Calculated properties

According to r2SCAN+D3(BJ), ordered K<sub>0.5</sub>Na<sub>0.5</sub>H in No. 123 has an atomic volume of 18.0 Å3/atom.

At the HSE06 level, the (100) face of Co<sub>2</sub>NiSi<sub>2</sub>Ti in No. 31 (5.4 Å slab) (remark: doubtful: it includes the strain energy of another functional's geometry) shows a surface energy per unit area of 2.45 J/m2.

According to HISS, the (010) face of Mg<sub>2</sub>NiRhSb<sub>2</sub> in No. 72 (6.2 Å slab) has a WF of 4.34 eV.

According to LDA, Mn replacing Cu (MnCu) (site 1 of 2) in Cu<sub>6</sub>Ga<sub>6</sub>Zr in No. 71 (16.7% Mn-doped) has a N(E) within ~0.4 eV of E<sub>F</sub> of 0.455 states/eV per atom, a spin polarisation in the vicinity of the Fermi level of -19.79 %, a total spin magnetic moment of the cell of 2.601 μB and a largest atomic spin magnetic moment of 2.430 μB.

According to r²SCAN, the (11-20) face of F<sub>6</sub>Rb<sub>2</sub>Rh in No. 164 (5.9 Å slab) has a largest atomic spin magnetic moment of 0.624 μB.

According to GGA-PBEsol, Ca<sub>2</sub>Ge<sub>3</sub>Pd<sub>6</sub> in No. 189 has a N(E) within ~0.4 eV of E<sub>F</sub> of 0.469 states/eV per atom, a G<sub>Hill</sub> of 34.62 GPa, a Young's modulus (Voigt–Reuss–Hill average) of 93.80 GPa, a c<sub>11</sub> of 136.2 GPa, a c<sub>12</sub> of 79.04 GPa and a c<sub>13</sub> of 95.99 GPa.

According to r²SCAN, Mg replacing Zn (MgZn) in TeZn in No. 181 (1 of 12 replaced) has a substitution energy E<sub>sub</sub> of -1.01 eV.

At the r2SCAN+rVV10 level, an isolated sheet of ordered In<sub>0.5</sub>Al<sub>0.5</sub>Cl<sub>3</sub> in No. 5 (N = 2 layers) shows a cleavage energy of 0.19 J/m2.